First-principles data

r2SCAN+U shifted to the HSE06 gap predicts that Cl8Li5Mn (space group Cmmm) has a calculated onset energy in excess of the band gap Eg of 0.69 eV, a direct-transition absorption onset at α = 10 × 10⁴ cm⁻¹ of 2.82 eV, an α_dir(589 nm) of 0.0071 per μm and an ideal PCE at 0.5 μm absorber thickness (direct transitions only) of 6.8 %.